[ωB97M-V/C-PCM//B3LYP-D4] the aqueous cleavage of the Si-N bond of Si(NH2)3-NHSi(OH)3 (a cluster model of silicon nitride) by HF with H3O⁺, 3 further explicit waters, etchant at 1 mol/L, its parts already together, associative path (remark: this method missed its lab check; in ωB97M-V/SMD it lies below a neighboring minimum, so is no barrier from that side): relative Gibbs energy of TS4 (2 H transfers, 25 °C, separated reactants taken as zero) = -112.0 kJ mol⁻¹, ΔG_TS6 relative to the separated reactants, H-transfer step, 25 °C = -136.0 kJ mol⁻¹
[RPBE//r2SCAN+rVV10] fluorinated m-HfO2(-111) with 18.3 F/nm², reaction HfBr3* + F* + HBr(g) → HfBr4* + HF(g) at a top Hf atom (originally bonded to 6 F; already out on the surface, 6.3 Å from its lattice site), restructured surface, 1.31 nm² supercell (remark: not checked against measurements; a state may be metastable; the surface has many rebuilt forms, and lower ones may exist; the surface is metastable, as it has a lower form): reaction energy for uptake of the ligand = 0.67 eV
[vdW-DF2] Ga(CH3)3 on bare Re(0001), non-dissociative adsorption, θ = 0.95 nm⁻² (remark: at best metastable, as a reacted form is lower in r2SCAN+rVV10): minimum Ga-Re distance between adsorbate Ga and surface Re = 2.90 Å
[LC-ωPBE-D3(BJ)/SMD//B3LYP-D4 with no outer waters] complexation reaction [MoO2(C2O4)2]²⁻ + C2H2O4 = [MoO2(C2HO4)2(C2O4)]²⁻ in water, ligand, in any protonation state: oxalate (remark: not checked against measurements, and ωB97M-V/SMD's mean absolute error on binding constants is 9.3 log units): decimal logarithm of the equilibrium constant K at 25 °C = -4.7
[LC-ωPBE-D3(BJ)/SMD//B3LYP-D4] reaction SiF3-SiH(SiH3)2 + OH⁻ (Si-Si cleavage, aqueous, Si cluster model), 3 additional explicit water molecules, 1 M etchant, associative pathway, not the lowest path found (remark: this method missed its lab check; rough, as a constrained structure stands in for a saddle): maximum Gibbs energy rise from the reactants or any minimum to a later transition state at 25 °C = 70.9 kJ mol⁻¹
[HSE06 hybrid DFT] wurtzite aluminium nitride, (Zr(Al)–S(N)) defect complex, charge +1, spin 1/2, about Cs symmetry, nucleus: Al with 3 N at 1.85 to 1.86 Å and 1 S at 2.20 Å, 3.75 Å from the atom with the most spin, mean of 2 alike: ²⁷Al CQ = 12.6 MHz, asymmetry parameter of the electric-field-gradient (EFG) tensor = 0.16, spin density integrated over the atom's Voronoi cell = 0.006 electrons, s-projected spin magnetization within the atom's PAW sphere = 0.001 electrons, integrated p spin density inside the atomic PAW sphere = 0.002 electrons
[LAK ΔSCF on r2SCAN geometries] low-density a-InGaZnO4 (ρ = 5.24 g/cm³), Zn atom (neighbours O at 1.94, 1.95, 2.08 and 2.08 Å; nearest metal Zn at 3.09 Å; 2.57 Å from the defect) at interstitial H (charge +1; as a hydroxyl; nearest metals Zn at 2.5 Å, Zn at 2.6 Å, Ga at 3.3 Å, Zn at 3.4 Å and In at 3.4 Å) (remark: not checked against measurements; a learned potential made the glass; includes a lasting rearrangement of the glass; without the cell's charged background, about 0.2 eV higher per unit of positive charge): Zn 2p BE shift vs. mean Zn BE of the defect-free film = 0.19 eV
[LAK on r2SCAN geometries] amorphous oxide of Ga and Zn in the atomic ratio 1:2, H atom (neighbours Ga at 1.65 Å (which has 3 O), Zn at 1.94 Å (3 O); nearest O at 2.70 and 2.75 Å) at an O vacancy holding one H (charge 0; as H on metal; the missing O was bonded to 1 Ga and 3 Zn; nearest metals Zn at 1.7 Å, Zn at 2.0 Å, Zn at 2.1 Å, Ga at 2.2 Å and Zn at 3.3 Å) (remark: a learned potential made the glass; this form is never the stable one in HSE06): s-projected atomic spin population (PAW sphere) = 0.018 electrons
[r2SCAN meta-GGA] polar orthorhombic (Pca21) HfO2 with La on 3.12% of the cation sites and V on 3.12% of the cation sites, unstressed, one Hf30LaVO64 special quasi-random structure, single-domain, long axis labelled 1, positive 3 along the polarization relative to the fluorite parent phase (remark: not checked against measurements): piezoelectric tensor element e33 = -1.64 C m⁻², piezoelectric tensor element e31 = -2.76 C m⁻², piezoelectric tensor element e32 = -1.69 C m⁻², piezoelectric tensor element e15 = -0.56 C m⁻², piezoelectric tensor element e24 = 0.59 C m⁻²
[ωB97M-V/SMD//B3LYP-D4] first intermediate in the aqueous cleavage of the Nb-N bond of NbO(OH)2-NHNbO(OH)2 (a cluster model of the oxidised surface of a nitride of Nb) by HF, 3 further explicit waters, etchant at 1 mol/L, a path on which the metal first binds the new group; at this point: with the bond whole and a new group other than water on the metal: bond order (Wiberg) of the Nb–N linkage to the departing fragment = 0.37, IAO-derived charge of the niobium center = 1.80 e, IAO partial charge of the leaving nitrogen atom = -0.95 e, Nb-F WBO (newly formed bond) = 0.11
[HSE06-D3(BJ)//r2SCAN+rVV10] (101) surface of α-cristobalite SiO2 with 4.9 fluorine atoms per square nanometer, etch step (*O)2SiF2 + Cl2(g) → (*O)SiClF2 + *OCl (Cl2 breaking the Si-O back bond; once the site has reacted with 1 HF), periodic slab with a lateral area of 1.63 nm²: calculated Eg of the thin slab before reaction, surface states included = 8.18 eV, highest occupied level of the slab relative to the vacuum level before reaction = -10.20 eV, E_LUMO − E_vac of the slab before reaction = -2.02 eV, calculated E_gap (thin slab, incl. surface states, products adsorbed) = 5.53 eV
[one-shot HSE06 on r2SCAN+rVV10 orbitals and geometries] unsupported (001) nanosheet comprising 6 cationic layers of antipolar Pbca-ZrO2, -1.5% biaxially strained bare slab, indexed to a 10.1 × 5.3 × 5.1 Å cell (remark: not checked against measurements; it may have no barrier to the lower form; only metastable): specific surface energy (mean of both faces, relative to the equally strained crystal) = 1.7 J m⁻², energy relative to the unstrained bulk monoclinic (P21/c) phase = 524.3 meV per cation